DFT results

diamond cubic silicon (Fd-3m), Te_Si-C_i associate, charge +2, C1 symmetry, local vibrational mode: the 4th highest of 5, mostly of atoms other than the defect's C by r2SCAN meta-GGA -> Δω_harm (¹²C→¹³C at defect C) -0.8 cm-1
quartz (silica) (P3221), C_Si-Hf_Si associate, charge 0, C1 symmetry, local vibrational mode: the 3rd highest of 5, in a phonon gap by r2SCAN meta-GGA (remark: its lab check passed, but had no case like this; the structure may be metastable in r2SCAN) -> Δω_harm (¹²C→¹³C at defect C) -14.5 cm-1
beta-silicon nitride, B_Si-H_i associate, charge 0, C1 symmetry, local vibrational mode: the highest of 4, mainly a stretch of N-H by r2SCAN meta-GGA -> Δω_harm (H→D at the defect) -954.9 cm-1, ratio of harmonic wavenumbers before and after replacing the H atom in the defect with deuterium 1.373, isotopic shift in harmonic frequency on replacing ¹⁴N with ¹⁵N at a site 1.01 Å from the defect's H -6.9 cm-1
HfZrO4 (Pc), interstitial H next to interstitial O, polar orthorhombic phase, Hf and Zr in alternate (001) planes, charge -3, C1 symmetry, local vibrational mode: the highest of 4 by r2SCAN meta-GGA -> Δω_harm (H→D at the defect) -469.5 cm-1, ratio of harmonic wavenumbers before and after replacing the H atom in the defect with deuterium 1.399
monoclinic HfO2 (P21/c), Si on Hf's site next to Y on Hf's site, charge -1, C1 symmetry, local vibrational mode: the 3rd highest of 3, mainly a stretch of O-Si by r2SCAN meta-GGA (remark: its lab check passed, but had no case like this; the structure may be metastable in r2SCAN; may lie within the host's longitudinal optical band) -> isotopic shift Δν in the harmonic approximation (³⁰Si relative to ²⁸Si at the Si atom of the defect) -5.5 cm-1
sapphire (aluminum oxide), C_Al-C_Al associate, charge -4, C1 symmetry, local vibrational mode: the 5th highest of 5, mostly of atoms other than the defect's C and C by r2SCAN meta-GGA (remark: its lab check passed, but had no case like this) -> Δω_harm (¹²C→¹³C at both defect C atoms) -2.4 cm-1
4H-silicon carbide (P63mc), Ga_Si-C_i associate, 4H polytype, charge -1, Cs symmetry, local vibrational mode: the highest of 2, mainly a stretch of C-C by r2SCAN meta-GGA -> Δω_harm (¹²C→¹³C at defect C) -30.0 cm-1, ¹²C→¹³C isotope shift of the harmonic frequency for one C atom 1.34 Å from the defect's C -29.9 cm-1
β-gallium(III) oxide, N_O-Ga_i associate, charge +2, at a 3-fold site of O and a 4-fold site of Ga, C1 but nearly Cs symmetry, local vibrational mode: the only one, mainly a stretch of Ga-N by r2SCAN meta-GGA (remark: its lab check passed, but had no case like this) -> isotopic shift in harmonic frequency on replacing the defect's ¹⁴N with ¹⁵N -21.8 cm-1